Within DFT-r2SCAN, W4MoN5 (space group Cm) is found to have a minimum first-shell distance around W of 2.138 angstrom and a first-shell W bond distance (max.) of 2.214 angstrom.

Within PBE+D3(BJ), Mo3WS5Se3 (space group Cm) is found to have a minimum first-shell distance around W of 2.399 angstrom and a first-shell W bond distance (max.) of 2.533 angstrom.

ordered W0.5Mo0.5Te2 (space group C2/m) was studied in rev-vdW-DF2, where its minimum first-shell distance around W equals 2.733 angstrom and its first-shell W bond distance (max.) equals 2.737 angstrom.

Mo4W3Al (space group P2) was studied in DFT-r2SCAN, where its minimum first-shell distance around W equals 2.687 angstrom and its first-shell W bond distance (max.) equals 2.760 angstrom.

Mo3WS4Se4 (space group Cm) was studied in PBE+D3(BJ), where its minimum first-shell distance around W equals 2.394 angstrom and its first-shell W bond distance (max.) equals 2.528 angstrom.

Mo2WS6 (space group Cm) was studied in PBE+D3(BJ), where its minimum first-shell distance around W equals 2.399 angstrom and its first-shell W bond distance (max.) equals 2.405 angstrom.

Within DFT-PBE, WTiV2O8 (space group P2/m) is found to have a minimum first-shell distance around W of 1.928 angstrom and a first-shell W bond distance (max.) of 2.017 angstrom.

WTa2CN2 (space group Pm) was studied in DFT-r2SCAN, where its minimum first-shell distance around W equals 2.129 angstrom and its first-shell W bond distance (max.) equals 2.160 angstrom.

Within DFT-r2SCAN, NbW2Mo3 (space group C2/m) is found to have a minimum first-shell distance around W of 2.741 angstrom and a first-shell W bond distance (max.) of 2.769 angstrom.

MoW2GeSi5 (space group Cm) was studied in DFT-r2SCAN, where its minimum first-shell distance around W equals 2.576 angstrom and its first-shell W bond distance (max.) equals 2.662 angstrom.

MoW3Ge3Si5 (space group Cm) was studied in DFT-PBE, where its minimum first-shell distance around W equals 2.605 angstrom and its first-shell W bond distance (max.) equals 2.743 angstrom.

Within DFT-PBE, alpha-tungsten trioxide (space group P4/nmm) ((110) plane strained biaxially by -2%) (remark: doubtful) is found to have a minimum first-shell distance around W of 1.754 angstrom.

Within DFT-PBEsol, TaWMo2N2 (space group P21/m) is found to have a minimum first-shell distance around W of 2.158 angstrom and a first-shell W bond distance (max.) of 2.214 angstrom.

ordered WS1.75Se0.25 (space group Pm) was studied in PBE+D3(BJ), where its minimum first-shell distance around W equals 2.401 angstrom and its first-shell W bond distance (max.) equals 2.531 angstrom.

ReMoW2Te8 (space group Pm) was studied in PBE+D3(BJ), where its minimum first-shell distance around W equals 2.677 angstrom and its first-shell W bond distance (max.) equals 2.892 angstrom.

Within DFT-PBEsol, MoW2Si6 (space group C2/m) is found to have a minimum first-shell distance around W of 2.606 angstrom and a first-shell W bond distance (max.) of 2.622 angstrom.

NbWSn2S8 (space group Cm) was studied in PBE+D3(BJ), where its minimum first-shell distance around W equals 2.352 angstrom and its first-shell W bond distance (max.) equals 2.445 angstrom.

Within DFT-PBEsol, Na6SiWO8 (space group P2) is found to have a minimum first-shell distance around W of 1.851 angstrom and a first-shell W bond distance (max.) of 1.878 angstrom.